bare Ru(0001) surface, reaction HfCp2Cl2 → C10H9Cl2Hf* + H* (by C-H scission; HfCp2Cl2 = dichlorobis(cyclopentadienyl)hafnium) at a full inhibitor layer of bis(dimethylamino)dimethylsilane (bound by SiMe2(NMe2)2 → SiC6H17N2* + ½ H2; 1.9 per nm²), 1.57 nm² periodic slab, gas held at 10 Pa
functional: transition-state theory on optB88-vdW//r2SCAN+rVV10
remark: not checked against measurements; an unconfirmed saddle; the inhibitors move aside, over an unknown barrier; with estimated vibrations
Arrhenius activation energy of the reaction from the adsorbed state at 250 °C: 1.54 eV
base-10 logarithm of the unimolecular rate constant from the adsorbed state in s⁻¹ at 250 °C: -2.6
log10 of the reverse rate constant in s⁻¹ at 250 °C: 5.4
log10 of the probability of reaction per gas-surface collision at 250 °C: -13.6

amorphous HfO$_2$ with 6.7 OH/nm², reaction [CHO2]* + HfCp(NMe2)3 → NMe2* + [CHO2]Hf(C5H5)(NMe2)2* (HfCp(NMe2)3 = (cyclopentadienyl)tris(dimethylamido)hafnium) at a full inhibitor layer of HCOOH (bound by HCOOH + OH* → CHO2* + H2O; 6.7 per nm²), less one molecule per cell,, 1.19 nm² periodic slab, gas held at 10 Pa
functional: transition-state theory on r2SCAN+rVV10
remark: not checked against measurements; from a constrained structure, not a true saddle; one patch of a glass that a learned potential made; the top may be a constrained point on the way into the layer; with estimated vibrations
Arrhenius activation energy of the reaction from the adsorbed state at 250 °C: 0.55 eV
log10(ν / s⁻¹) of the reaction out of the adsorbed state at 250 °C: 8.1
base-10 logarithm of the unimolecular rate constant from the adsorbed state in s⁻¹ at 250 °C: 2.8
log10 of the reverse rate constant in s⁻¹ at 250 °C: 5.2
log10 of forward reaction events per site per second at 250 °C, disregarding the reverse reaction: -3.2

amorphous SiO$_2$ with 4.1 OH/nm², reaction O-H* + HfCl4 → O-HfCl3* + HCl at a full inhibitor layer of butyl(dimethylamino)dimethylsilane (bound by SiMe2(nBu)(NMe2) + H* → SiC6H15* + C2H7N; 2.1 per nm²), less one molecule per cell,, 1.45 nm² periodic slab, gas held at 10 Pa
functional: transition-state theory on HSE06-D3(BJ)//r2SCAN+rVV10
remark: not checked against measurements; one patch of a glass that a learned potential made; the slab has a lower form; with estimated vibrations
Arrhenius activation energy of the reaction from the adsorbed state at 250 °C: 0.60 eV
base-10 logarithm of the unimolecular rate constant from the adsorbed state in s⁻¹ at 250 °C: 7.3
log10 of the reverse rate constant in s⁻¹ at 250 °C: 9.8
log10 of the probability of reaction per gas-surface collision at 250 °C: -0.4

amorphous Si3N4 with 4.3 NH2 and 4.3 NH per nm², reaction [C5H7O2]* + MoCl5 → Cl* + [C5H7O2]MoCl4 at a full inhibitor layer of acetylacetone (enol) (bound by Hacac + NH2* → C5H7O2* + NH3; 3.4 per nm²), 1.16 nm² cell, gas at 10 Pa
functional: transition-state theory on optB88-vdW//r2SCAN+rVV10
remark: not checked against measurements; a higher saddle may lie on the way; from a constrained structure, not a true saddle; its edge-sharing tetrahedra may be unusually reactive; one patch of a glass that a learned potential made; the slab has a lower form; with estimated vibrations
Arrhenius activation energy of the reaction from the adsorbed state at 400 °C: 4.03 eV
base-10 logarithm of the unimolecular rate constant from the adsorbed state in s⁻¹ at 400 °C: -17.0
log10 of the reverse rate constant in s⁻¹ at 400 °C: -7.4
log10 of the probability of reaction per gas-surface collision at 400 °C: -24.8

clean silicon (100) surface with p(2×2) ordering of buckled dimers, reaction Ge2H6 → GeH2(GeH3)* + H*, 1.18 nm² periodic slab, gas held at 10 Pa
functional: transition-state theory on optB88-vdW//r2SCAN+rVV10
remark: r2SCAN+rVV10 missed its lab check on sticking probabilities; a lower path may exist; with estimated vibrations
Arrhenius activation energy of the reaction from the adsorbed state at 250 °C: 0.30 eV
base-10 logarithm of the unimolecular rate constant from the adsorbed state in s⁻¹ at 250 °C: 11.1
log10 of the reverse rate constant in s⁻¹ at 250 °C: -5.1
log10 of the probability of reaction per gas-surface collision at 250 °C: 0.0

bare W(110), reaction MoCp2H2 → MoH(C5H5)2* + H* (MoCp2H2 = bis(cyclopentadienyl)dihydridomolybdenum), 1.13 nm² cell, gas at 10 Pa
functional: transition-state theory on optB88-vdW//r2SCAN+rVV10
remark: r2SCAN+rVV10 missed its lab check on sticking probabilities; the adsorbed molecule has a nearly broken bond
Arrhenius activation energy of the reaction from the adsorbed state at 250 °C: 0.34 eV
base-10 logarithm of the unimolecular rate constant from the adsorbed state in s⁻¹ at 250 °C: 10.4

bare Cu(111), reaction RuO4 → RuO3* + O* at a full inhibitor layer of pivalic acid (bound by tBuCOOH → C5H9O2* + ½ H2; 3.4 per nm²), 1.48 nm² cell, gas at 10 Pa
functional: transition-state theory on optB88-vdW//r2SCAN+rVV10
remark: not checked against measurements; from a constrained structure, not a true saddle; the inhibitors move aside, over an unknown barrier; with estimated vibrations
Arrhenius activation energy of the reaction from the adsorbed state at 250 °C: 0.92 eV
base-10 logarithm of the unimolecular rate constant from the adsorbed state in s⁻¹ at 250 °C: 4.3
log10 of the reverse rate constant in s⁻¹ at 250 °C: 9.5
log10 of forward reaction events per site per second at 250 °C, disregarding the reverse reaction: 4.0

Cu$_2$O(100) model of the Cu native oxide, with 5.6 bridging OH sites per nm², reaction C2H5O* + H2 → EtOH + H* at a full inhibitor layer of ethanol (bound by EtOH + OH* → C2H5O* + H2O; 5.6 per nm²), 1.43 nm² periodic slab, gas held at 10 Pa
functional: transition-state theory on HSE06-D3(BJ)//r2SCAN+rVV10
remark: r2SCAN+rVV10 missed its lab check on layers' densities and losses
Arrhenius activation energy of the reaction from the adsorbed state at 250 °C: 1.17 eV
base-10 logarithm of the unimolecular rate constant from the adsorbed state in s⁻¹ at 250 °C: -1.9
log10 of the reverse rate constant in s⁻¹ at 250 °C: 8.6
log10 of the probability of reaction per gas-surface collision at 250 °C: -13.8